Q: What does SCAN+rVV10 give for ordered Sn$_{0.5}$Si$_{0.5}$O$_{2}$ (#149)?
A: The calculated minimum direct band gap is 2.523 eV.

Task: estimate the DFT-LDA result for Nb$_{2}$TaBa$_{4}$LiO$_{12}$ (#139).
Answer: calculated minimum direct band gap 2.627 eV

Q: What does rev-vdW-DF2 give for Mg$_{2}$Ge$_{3}$ZnO$_{6}$ (#6)?
A: The calculated minimum direct band gap is 1.721 eV.

Q: What does optB88-vdW give for Ta$_{2}$Pd$_{3}$S$_{8}$ (#164)?
A: The calculated minimum direct band gap is 1.276 eV.